compound; theory; energy from the start [eV]
Si: silicon with 3 Si added, in charge state +2, structure ef86e3; PBEsol; 1.28